DFT results

VMo2 [Cmcm] by DFT-HSE06 (remark: doubtful: it includes the strain energy of another functional's geometry) => E_form -0.12 eV/atom